DFT results

According to DFT-PBE, the (110) surface of TiGeSi (space group F222) (6.3 Å film) (remark: doubtful: it includes the strain energy of another functional's geometry) has a surface energy γ of 1.61 J m-2. At the PBE+U level, the (110) facet of ordered Hf0.5Ti0.5O2 (space group C2/m) (t_film = 7.2 Å) (remark: doubtful: it includes the strain energy of another functional's geometry) shows a surface energy γ of 0.71 J m-2. According to AM05, the (010) facet of AuCuIn8 (space group C222) (t_film = 18.3 Å) (remark: doubtful: it includes the strain energy of another functional's geometry) has a surface energy γ of 0.46 J m-2. According to MACE-MPA-0 (machine-learned potential), the (001) facet of wolframite InNbO4 (t_film = 7.7 Å) has a surface energy γ of 1.11 J m-2. According to DFT (LDA), the (001) facet of Ba2HfO4 (space group I4/mmm) (t_film = 13.6 Å) (remark: doubtful: it includes the strain energy of another functional's geometry) has a surface energy γ of 0.79 J m-2. According to MACE-MPA-0 (machine-learned potential), the (111) facet of antifluorite Na2Te (t_film = 12.3 Å) has a surface energy γ of 0.21 J m-2. According to DFT-r2SCAN, the (11-20) facet of HfMoN2 (space group P-6m2) (t_film = 4.5 Å) has a surface energy γ of 1.68 J m-2. According to PET-OMAD-S (machine-learned potential), the (11-20) facet of IPdPtSb (space group P3m1) (t_film = 4.2 Å) has a surface energy γ of 0.37 J m-2.